LC-ωPBE-D3(BJ)/SMD//B3LYP-D4 with no outer waters predicts that the ligand exchange [Zr(C<sub>2</sub>H<sub>3</sub>O<sub>2</sub>)(OH)<sub>3</sub>(H<sub>2</sub>O)<sub>2</sub>] + C<sub>2</sub>H<sub>4</sub>O<sub>2</sub> → [Zr(C<sub>2</sub>H<sub>3</sub>O<sub>2</sub>)<sub>2</sub>(OH)<sub>2</sub>(H<sub>2</sub>O)] + 2 H<sub>2</sub>O in water (ligand, in any protonation state: acetate) (remark: not checked against measurements, and ωB97M-V/SMD's mean absolute error on binding constants is 8.1 log units) has a log10 of the equilibrium constant at 25 °C of 4.2. DLPNO-CCSD(T)/CBS//B3LYP-D4 plus ωB97M-V/SMD solvation with no outer waters predicts that [CrO<sub>2</sub>(O<sub>2</sub>)(OH)]⁻ + H<sub>2</sub>O<sub>2</sub> = [CrO(O<sub>2</sub>)<sub>2</sub>(OH)]⁻ + H<sub>2</sub>O (aqueous) (ligand, in any protonation state: peroxide) (remark: not checked against measurements, and ωB97M-V/SMD's mean absolute error on binding constants is 8.1 log units; a large T1 diagnostic) has a log10 of the equilibrium constant at 25 °C of 3.4. r²SCAN-D4/SMD//B3LYP-D4 with no outer waters gives the reaction [Sn(OH)<sub>4</sub>(H<sub>2</sub>O)<sub>2</sub>] + H<sub>4</sub>SiO<sub>4</sub> ⇌ [Sn(H<sub>3</sub>SiO<sub>4</sub>)(OH)<sub>3</sub>(H<sub>2</sub>O)<sub>2</sub>] + H<sub>2</sub>O in aqueous solution (ligand, in any protonation state: silicate) (remark: not checked against measurements, and ωB97M-V/SMD's mean absolute error on binding constants is 8.1 log units) a log10 of the equilibrium constant at 25 °C of 2.0. PBE0-D3(BJ)/SMD//B3LYP-D4 with no outer waters predicts that the aqueous equilibrium [CrO2(OH)2] + HF ⇌ [CrO2F(OH)] + H2O (remark: not checked against measurements, and ωB97M-V/SMD's mean absolute error on binding constants is 8.1 log units) has a log10 of the equilibrium constant at 25 °C of 1.0. r²SCAN-D4/SMD//B3LYP-D4 with no outer waters predicts that the conversion of [MoO<sub>2</sub>(OH)<sub>2</sub>(H<sub>2</sub>O)] to [MoO<sub>2</sub>(C<sub>6</sub>H<sub>5</sub>O)(OH)(H<sub>2</sub>O)<sub>2</sub>] by uptake of one C<sub>6</sub>H<sub>6</sub>O molecule in water (ligand, in any protonation state: phenolate) (remark: not checked against measurements, and ωB97M-V/SMD's mean absolute error on binding constants is 8.1 log units) has a log10 of the equilibrium constant at 25 °C of -2.0. ωB97M-V/C-PCM//B3LYP-D4 with no outer waters gives the conversion of [Zr(H<sub>3</sub>SiO<sub>4</sub>)(OH)<sub>3</sub>(H<sub>2</sub>O)<sub>2</sub>] to [Zr(H<sub>3</sub>SiO<sub>4</sub>)<sub>2</sub>(OH)<sub>2</sub>(H<sub>2</sub>O)<sub>3</sub>] by uptake of one H<sub>4</sub>SiO<sub>4</sub> molecule in water (ligand, in any protonation state: silicate) (remark: not checked against measurements, and ωB97M-V/SMD's mean absolute error on binding constants is 8.1 log units) a log10 of the equilibrium constant at 25 °C of 0.8. DLPNO-CCSD(T)/CBS//B3LYP-D4 plus ωB97M-V/SMD solvation with no outer waters gives the conversion of [SiF<sub>4</sub>(OH)<sub>2</sub>]²⁻ and HF to [SiF<sub>5</sub>(OH)]²⁻ and H<sub>2</sub>O in the aqueous phase (remark: not checked against measurements, and ωB97M-V/SMD's mean absolute error on binding constants is 8.1 log units) a log10 of the equilibrium constant at 25 °C of 11.9. ωB97M-V/SMD//B3LYP-D4 with 12 explicit outer waters gives the aqueous equilibrium [Ge(HO2)2(OH)4]²⁻ + H2O2 ⇌ [Ge(HO2)3(OH)3]²⁻ + H2O (ligand, in any protonation state: peroxide) (remark: not checked against measurements, and ωB97M-V/SMD's mean absolute error on binding constants is 1.8 log units) a log10 of the equilibrium constant at 25 °C of -1.4 and a standard Gibbs energy of reaction at 25 °C of 8.0 kJ/mol. r²SCAN-D4/SMD//B3LYP-D4 with no outer waters predicts that the reaction [Hf(C<sub>2</sub>O<sub>4</sub>)(OH)<sub>2</sub>(H<sub>2</sub>O)<sub>3</sub>] + C<sub>2</sub>H<sub>2</sub>O<sub>4</sub> ⇌ [Hf(C<sub>2</sub>O<sub>4</sub>)<sub>2</sub>(H<sub>2</sub>O)<sub>4</sub>] + H<sub>2</sub>O in aqueous solution (ligand, in any protonation state: oxalate) (remark: not checked against measurements, and ωB97M-V/SMD's mean absolute error on binding constants is 8.1 log units) has a log10 of the equilibrium constant at 25 °C of 10.5. ωB97M-V/SMD//B3LYP-D4 with 12 explicit outer waters plus a DLPNO-CCSD(T) correction found without them gives the ligand exchange [TaO(OH)<sub>3</sub>(H<sub>2</sub>O)<sub>2</sub>] + C<sub>6</sub>H<sub>6</sub>O<sub>2</sub> → [Ta(C<sub>6</sub>H<sub>4</sub>O<sub>2</sub>)(OH)<sub>3</sub>(H<sub>2</sub>O)] + 2 H<sub>2</sub>O in water (ligand, in any protonation state: catecholate) (remark: not checked against measurements, and ωB97M-V/SMD's mean absolute error on binding constants is 1.8 log units) a log10 of the equilibrium constant at 25 °C of 2.4. PBE0-D3(BJ)/SMD//B3LYP-D4 with no outer waters and a literature proton hydration energy predicts that the reaction [NbOCl(OH)2(H2O)2] + Cl⁻ + H⁺ ⇌ [NbOCl2(OH)(H2O)2] + H2O in aqueous solution (remark: not checked against measurements, and ωB97M-V/SMD's mean absolute error on binding constants is 8.1 log units) has a log10 of the equilibrium constant at 25 °C of 6.9. PBE0-D3(BJ)/SMD//B3LYP-D4 with 12 explicit outer waters gives the aqueous equilibrium [WO2(OH)2(H2O)2] + C2H4O3 ⇌ [WO(C2H2O3)(OH)2(H2O)] + 2 H2O (ligand, in any protonation state: glycolate) (remark: not checked against measurements, and ωB97M-V/SMD's mean absolute error on binding constants is 1.8 log units) a log10 of the equilibrium constant at 25 °C of 7.8. PBE0-D3(BJ)/SMD//B3LYP-D4 with 12 explicit outer waters predicts that the ligand exchange [TaO(OH)<sub>3</sub>(H<sub>2</sub>O)<sub>2</sub>] + C<sub>4</sub>H<sub>7</sub>NO<sub>4</sub> → [Ta(C<sub>4</sub>H<sub>5</sub>NO<sub>4</sub>)(OH)<sub>3</sub>] + 3 H<sub>2</sub>O in water (ligand, in any protonation state: L-aspartate) (remark: not checked against measurements, and ωB97M-V/SMD's mean absolute error on binding constants is 1.8 log units) has a log10 of the equilibrium constant at 25 °C of 5.1. r²SCAN-D4/SMD//B3LYP-D4 with no outer waters gives [BF<sub>2</sub>(OH)<sub>2</sub>]⁻ + HF = [BF<sub>3</sub>(OH)]⁻ + H<sub>2</sub>O (aqueous) (remark: not checked against measurements, and ωB97M-V/SMD's mean absolute error on binding constants is 8.1 log units) a log10 of the equilibrium constant at 25 °C of 9.1. PBE0-D3(BJ)/SMD//B3LYP-D4 with no outer waters predicts that the ligand-exchange equilibrium [Hf(OH)<sub>2</sub>(H<sub>2</sub>O)<sub>6</sub>]²⁺ + C<sub>3</sub>H<sub>4</sub>O<sub>4</sub> ⇌ [Hf(C<sub>3</sub>H<sub>2</sub>O<sub>4</sub>)(H<sub>2</sub>O)<sub>6</sub>]²⁺ + 2 H<sub>2</sub>O in water (ligand, in any protonation state: malonate) (remark: not checked against measurements, and ωB97M-V/SMD's mean absolute error on binding constants is 8.1 log units) has a log10 of the equilibrium constant at 25 °C of 7.2. r²SCAN-D4/SMD//B3LYP-D4 with 12 explicit outer waters predicts that the aqueous equilibrium [AsCl(OH)2] + Cl⁻ + H⁺ ⇌ [AsCl2(OH)] + H2O (remark: not checked against measurements, and ωB97M-V/SMD's mean absolute error on binding constants is 1.8 log units) has a log10 of the equilibrium constant at 25 °C of -7.1.